DFT results

sapphire (Al2O3), carbon-on-oxygen substitution neighboring a carbon-on-oxygen substitution, charge +1, C1 symmetry, local vibrational mode: the only one, mainly a stretch of C-C
functional: r2SCAN
remark: its lab check passed, but had no case like this
change in harmonic wavenumber when both of the defect's carbon-12 atoms are replaced by carbon-13: -60.1 1/cm

wurtzite GaN (P63mc), Mn on Ga's site next to Si on Ga's site, charge +1, Cs symmetry, local vibrational mode: the 6th highest of 8, in a phonon gap
functional: r2SCAN
remark: its lab check passed, but had no case like this
harmonic vibrational frequency shift on substituting ³⁰Si for the defect's ²⁸Si: -5.6 1/cm